Relaxed structures from a DFT study of a free-standing (110) film of 8 cation layers cut from polar orthorhombic (Pca21) ZrO2; polar axis c, with 1 × (3 O replaced by 2 N) on each face per 37 Å² cell

They can include metastable forms, forms that only their symmetry keeps from distorting, and reference structures, such as a clean host or a free molecule. Many lattices were held, and may come from another functional. Learned potentials proposed many of the starting structures, and made any amorphous part.

A film (4 N, 26 O and 16 Zr atoms), relaxed in r2SCAN+rVV10:
46
Lattice="5.0847 0 0 0 7.3097 0 0 0 27.2" pbc="T T F"
O 4.913 5.264 7.015
O 2.292 5.416 7.224
N 0.221 1.676 7.308
Zr 1.037 3.608 7.441
Zr 0.959 7.008 7.535
O 2.805 3.154 8.282
Zr 3.638 5.307 8.721
O 2.481 0.067 8.961
Zr 3.983 1.609 9.023
O 0.173 3.838 9.23
N 4.987 6.898 9.199
O 2.896 4.811 10.597
O 0.061 1.754 10.703
Zr 1.277 0.029 10.861
O 2.578 1.948 10.86
Zr 1.257 3.584 11.08
O 0.499 5.527 11.531
O 3.076 7.059 12.008
Zr 3.8 1.706 12.542
Zr 3.795 5.27 12.606
O 0.524 0.582 12.842
O 5.066 3.384 12.761
O 2.52 3.589 12.884
O 5.062 5.523 14.315
O 3.065 1.22 14.358
O 2.524 5.728 14.438
Zr 1.252 3.841 14.593
Zr 1.257 0.096 14.657
O 0.532 2.053 15.188
O 3.041 3.584 15.666
Zr 3.798 5.528 16.119
Zr 3.819 1.774 16.338
O 0.035 7.164 16.339
O 2.602 0.049 16.497
O 0.351 4.299 16.601
N 2.442 2.215 18.001
O 2.714 5.273 17.968
Zr 1.439 0.195 18.177
O 5.021 1.737 18.24
Zr 1.093 3.807 18.478
O 0.259 5.959 18.913
Zr 3.498 2.107 19.666
Zr 3.577 5.504 19.758
N 2.765 0.128 19.891
O 4.833 3.697 19.978
O 2.368 3.853 20.185

A film (4 N, 26 O and 16 Zr atoms), relaxed in r2SCAN+rVV10:
46
Lattice="5.0847 0 0 0 7.3097 0 0 0 27.3" pbc="T T F"
O 4.975 5.322 6.993
O 0.307 1.636 7.272
O 2.331 5.391 7.361
Zr 1.073 3.63 7.467
Zr 1.028 6.995 7.579
O 2.876 3.014 8.123
Zr 3.755 5.26 8.797
O 2.49 0.131 9.006
Zr 4.029 1.663 9.13
N 0.189 3.734 9.222
N 5.007 6.935 9.203
O 2.89 4.845 10.623
O 0.142 1.697 10.794
O 2.686 1.992 10.86
Zr 1.343 7.303 10.906
Zr 1.266 3.588 11.075
O 0.497 5.533 11.546
O 3.112 7.061 12.064
Zr 3.857 1.704 12.595
Zr 3.829 5.26 12.679
O 0.016 3.392 12.796
O 0.579 0.565 12.903
O 2.56 3.587 12.939
O 3.121 1.223 14.398
O 0.017 5.512 14.362
O 2.558 5.706 14.505
Zr 1.286 3.838 14.622
Zr 1.315 0.084 14.705
O 0.568 2.037 15.235
O 3.04 3.565 15.752
Zr 3.808 5.51 16.226
Zr 3.885 1.796 16.396
O 0.144 7.107 16.442
O 2.685 0.092 16.507
O 0.347 4.253 16.677
N 2.463 2.16 18.099
N 2.73 5.361 18.077
Zr 1.485 0.125 18.168
O 5.032 1.663 18.295
Zr 1.21 3.836 18.503
O 0.331 6.082 19.172
Zr 3.567 2.103 19.723
Zr 3.614 5.465 19.832
O 4.871 3.706 19.943
O 2.854 0.15 20.03
O 2.429 3.776 20.307

A film (4 N, 26 O and 16 Zr atoms), relaxed in r2SCAN+rVV10:
46
Lattice="5.0847 0 0 0 7.3097 0 0 0 27.2" pbc="T T F"
O 4.997 5.314 7.007
O 0.33 1.63 7.285
O 2.352 5.385 7.375
Zr 1.096 3.623 7.483
Zr 1.048 6.989 7.593
O 2.899 3.009 8.137
Zr 3.778 5.252 8.809
O 2.51 0.126 9.02
Zr 4.049 1.657 9.147
N 0.212 3.727 9.237
N 5.028 6.929 9.217
O 2.915 4.836 10.636
O 0.16 1.691 10.812
O 2.706 1.987 10.876
Zr 1.366 7.301 10.919
Zr 1.289 3.58 11.091
O 0.524 5.528 11.559
O 3.139 7.058 12.068
Zr 3.878 1.701 12.615
Zr 3.85 5.254 12.678
O 0.039 3.39 12.807
O 0.605 0.565 12.917
O 2.586 3.581 12.953
O 3.145 1.186 14.417
O 0.03 5.517 14.367
O 2.579 5.718 14.519
Zr 1.312 3.844 14.646
Zr 1.331 0.093 14.723
O 0.588 2.049 15.235
O 3.091 3.563 15.743
Zr 3.843 5.522 16.199
Zr 3.922 1.782 16.405
O 0.082 7.158 16.392
O 2.643 0.091 16.614
O 0.414 4.313 16.643
O 2.481 2.259 18.042
O 2.772 5.195 18.006
Zr 1.366 0.222 18.238
N 5.063 1.817 18.318
Zr 1.038 3.797 18.567
O 0.273 5.915 18.925
Zr 3.568 2.108 19.721
Zr 3.56 5.501 19.797
N 2.773 0.15 19.921
O 4.817 3.753 20.147
O 2.359 3.828 20.193
